DFT results

At the v2-sregTM level, AlIn2Mg9 (No. 123) shows a density of states within about 0.4 eV of the Fermi level of 0.405 states/eV per atom.
According to PBEsol, Ag2Cl6MnPb (No. 148) has a shear modulus (Hill average) of 8.48 GPa, a Young's modulus (Hill average) of 23.41 GPa, an elastic constant C11 of 50.77 GPa, an elastic constant C12 of 29.89 GPa, an elastic constant C13 of 25.51 GPa and an elastic constant C33 of 37.03 GPa.
At the PBEsol level, a (100) slab of CGe2Mn2Zr2 (No. 139) (slab thickness = 5.7 Å) shows a surface energy of 2.11 J/m².
At the PBEsol level, Al2MnTi (No. 123) shows an elastic constant C12 of 54.03 GPa, an elastic constant C13 of 101.6 GPa, an elastic constant C33 of 167.8 GPa, an elastic constant C44 of 129.2 GPa, a largest spin moment on one atom of 2.283 μB and a Poisson's ratio (Hill average) of 0.240.
According to PBEsol, Te substituting for S (next to 2 Hf and 1 Zr) in a sheet of HfZrS2Se2 (1 in 12) (remark: doubtful) has an electron affinity of 5.13 eV.
At the HSE06 level, a neutral Si vacancy defect in Bi3O7Si (No. 173) (relative to the pure elements, supercell of 44 atoms) (remark: doubtful: it includes the strain energy of another functional's geometry) shows a formation energy of 8.93 eV.
According to r²SCAN, a (110) slab of Hf2InMn (No. 123) (slab thickness = 4.4 Å) has a work function of 4.23 eV.
According to HSE06, a (001) slab of bct Sn (No. 139) (slab thickness = 6.7 Å) (remark: doubtful: it includes the strain energy of another functional's geometry) has a surface energy of 0.23 J/m². In experiments on Sn (I41/amd), the mean surface energy is 0.68 J/m² (at the melting point).
At the r²SCAN level, a neutral Pt-on-Rh antisite (site 2 of 3) in MnRh6Pt (Pmmm) (32-atom cell, from the pure elements) shows a formation energy of -0.22 eV.
At the HISS level, a (110) slab of Ca4In5Y (No. 123) (slab thickness = 8.0 Å) (remark: doubtful) shows a density of states within about 0.2 eV of the Fermi level of 0.599 states/eV per atom.
At the PBEsol level, a (100) slab of IrNb (No. 51) (slab thickness = 20.5 Å) shows a density of states within about 0.2 eV of the Fermi level of 0.707 states/eV per atom.
According to HSE06, Ge3Si2Sn (No. 6) (remark: doubtful: it includes the strain energy of another functional's geometry) has a formation energy of 0.06 eV per atom.
At the PBEsol+DMFT level, LaMgNi2P2 (No. 164) shows a largest lasting moment of a d shell in the paramagnet of 0.070 μB, a largest instantaneous moment of a d shell of 0.950 μB and a mass enhancement of the quasiparticles of 1.220.
At the PBEsol level, Pd2Pt6Si (No. 71) shows a theoretical band gap of 0.00 eV.
At the PBEsol level, Al-site Si in AlHf2 (No. 140) (Si doping level: 12.5%) shows a density of states within about 0.4 eV of the Fermi level of 1.035 states/eV per atom.
According to r²SCAN, CuGe2IrLa (No. 119) has a density of states within about 0.4 eV of the Fermi level of 0.604 states/eV per atom.
According to r²SCAN, the neutral Cu interstitial in I5In4Tl (No. 71) (calculated in a cell of 30 atoms) has a largest shift of a host atom of 0.432 Å.
According to optPBE-vdW, a (100) thin film of CoIr2Zn (~9 Å thick, outermost Co replaced by Ni) has a magnetic moment of 0.10 μB per atom.
According to r²SCAN+D3(BJ)-ATM, the neutral H interstitial in CuSb5Ti10 (No. 5) (calculated in a cell of 32 atoms) has a density of states within about 0.4 eV of the Fermi level of 0.802 states/eV per atom.
At the HSE06 level, a (110) slab of HfZn3Zr2 (No. 123) (slab thickness = 7.0 Å) shows a theoretical band gap of 0.00 eV.
At the HSE06 level, SrPb2Sn3Se9 (C2) shows a theoretical band gap of 0.00 eV.
According to PBEsol, a (100) slab of AuLaO3 (No. 11) (slab thickness = 7.6 Å) has an electron affinity of 2.58 eV.
At the HSE06 level, a (001) slab of BiLuO4 (No. 13) (slab thickness = 10.8 Å) shows a theoretical band gap of 2.34 eV.
According to r²SCAN+SOC, a neutral Te vacancy in a sheet of NbMo2Se4Te2 (27-atom cell) has a density of states within about 0.4 eV of the Fermi level of 0.443 states/eV per atom.